Calculated properties

Zr2Ir3Ni3 (Pmmm) by DFT-r2SCAN → cell length a 3.869 Å, lattice constant b 3.889 Å, c 7.601 Å
ordered InSe0.75S0.25, neutral In vacancy (site 8 of 8) in a sheet, 32-atom cell by DFT-r2SCAN (remark: doubtful) → work function φ 5.9 eV
nickel monosilicide (NiSi) (Pmmn, no. 59), Zn incorporated on the Si sublattice, 1 in 16 by BLYP (remark: doubtful: it includes the strain energy of another functional's geometry) → substitution energy -0.5 eV
TiNbNi (Ima2, no. 46) by DFT-PBEsol → E_f -0.3 eV/atom
MoCo6Al (P-6m2, no. 187), Ni incorporated on the Co sublattice (site 2 of 2), 1 in 18 by SOGGA → average DOS within approximately ±0.4 eV of the Fermi level 1.210 states/eV per atom, spin polarisation near the Fermi level -34.54 %, M_tot per cell 13.59 μ_B, highest spin magnetic moment among all atomic sites 0.983 μ_B
PdCrO4 (I41md, no. 109), (100)-oriented surface, 9.5 Å film by optB88-vdW → calculated VBM–CBM gap 0.0 eV
Y8GaAl2 (P-1, no. 2), neutral interstitial Al, 33-atom cell, from the pure elements by DFT-PBEsol → defect formation enthalpy ΔH_f 0.1 eV
ordered In0.6Ga0.4As (C2, no. 5) by DFT-r2SCAN → average volume per atom 26 Å3/atom
PdSnSe4 (C2/m, no. 12), sheet, 4 layers by SCAN+rVV10 → electron affinity χ 5.1 eV
SrAu2ZnSn (I-4m2, no. 119), (100)-oriented surface, 4.4 Å film by HISS → average DOS within approximately ±0.2 eV of the Fermi level 0.605 states/eV per atom
TiTaC (P3m1, no. 156) by rev-vdW-DF2 → average DOS within approximately ±0.4 eV of the Fermi level 0.750 states/eV per atom
IrCu3 (P4/nmm), (100) surface, 4.0 Å film by DFT-PBEsol → work function φ 4.7 eV
La2Ir (P-3m1, no. 164) by DFT-PBEsol → average DOS within approximately ±0.4 eV of the Fermi level 0.866 states/eV per atom
Ga2O3 (Pbcn), (010) surface, 10.0 Å film by r2SCAN+D3(BJ)-ATM → electron affinity χ 5.3 eV; vs observed: Ga2O3 (C2/m): electron affinity = 4 eV
CsRhSe2 (P-3m1, no. 164), (11-20)-oriented surface, 9.7 Å film by HISS → calculated min. direct gap 1.441 eV
Ge4TeS3Se4 (P1) by rev-vdW-DF2 → E_f -0.2 eV/atom